| Formula | Symmetry | Theory | Remark | Result |
|---|---|---|---|---|
| HfCoGa₅ | P4/mmm | DFT-r2SCAN | - | unscreened plasma energy of free electrons 5.30 eV; least unscreened plasma energy over polarisations 3.29 eV; lowest plasmon 15.47 eV; sunlight absorbed by an opaque piece 42 %; daylight through a 10 nm film 24 %; width of hyperbolic range 0.00 eV |
| YNi₃Si | P4mm | DFT-r2SCAN | - | nearest neighbours (Ni–Si) 2.23 Å; nearest neighbours (Y–Ni) 2.86 Å |
| Ba₂Co₁₂Si₇ | P6̄ | DFT-r2SCAN | - | electrons per atom (filled shells, Ba 5p) 5.9; band centre from the Fermi level (filled shells, Ba 5p) -12.70 eV; electrons per atom (filled shells, Co 3d) 8.0; band centre from the Fermi level (filled shells, Co 3d) -1.92 eV; electrons per atom (filled shells, Si 3p) 3.1; band centre from the Fermi level (filled shells, Si 3p) -3.83 eV |
| LaMg₆Ag₂ | P4/mmm | DFT-r2SCAN | - | wavelength (dip in reflectance) 620 nm; reflectance (dip in reflectance) 73 % |
| La₄Pd₂Sn₅ | C2/m | DFT-r2SCAN | metallic, and in good metals electrons carry most of the heat | bulk over shear modulus 2.02; longitudinal sound speed 3.88 km/s; transverse sound speed 2.12 km/s; mean sound speed 2.36 km/s; Debye temperature 233 K; minimum lattice thermal conductivity 0.50 W/(m K) |
| La₂Ni₂Zn₁₅ | R3̄m | DFT-r2SCAN | - | absorption of a small sphere in water (400 to 700 nm) 15 μm²/μm³; absorption of a small sphere in water (700 to 1350 nm) 4.2 μm²/μm³ |
| Na₃Pr(BO₃)₂ | P2₁/c | DFT-r2SCAN | - | formation energy -2.64 eV/atom |
| La₂RuRhP₂O₂ | P4̄m2 | DFT-r2SCAN | - | field gradient Vzz (La) 2.25 ×10²¹ V/m²; field gradient's asymmetry (La) 0.42; quadrupole coupling size (La) 11.2 MHz; highest NQR line (La) 2.35 MHz; field gradient Vzz (Rh) 2.22 ×10²¹ V/m²; field gradient's asymmetry (Rh) 0.00 |
| Mg2HfRh3 | P-3m1 | DFT-r2SCAN | - | nearest neighbours (Mg–Rh) 2.67 Å; nearest neighbours (Hf–Rh) 2.71 Å |
| Zr₂Cu₃Zn₄ | Fmmm | DFT-r2SCAN | - | absorption of a small sphere in water (400 to 700 nm) 15 μm²/μm³; absorption of a small sphere in water (700 to 1350 nm) 3.8 μm²/μm³ |
| D03 Fe₃Ni | - | DFT-r2SCAN | - | plasma frequency 6.72 eV; rms Fermi velocity 5.27 ×10⁵ m/s; resistivity times mean free path 8.56 ×10⁻¹⁶ Ω m²; spin polarisation of current 80 % |
| Ag₂CuGaSe₄ | I4̄ | DFT-r2SCAN | - | quadrupole coupling size (Ga) 1.15 MHz; highest NQR line (Ga) 0.576 MHz; field gradient Vzz (Se) 10.1 ×10²¹ V/m²; field gradient's asymmetry (Se) 0.14 |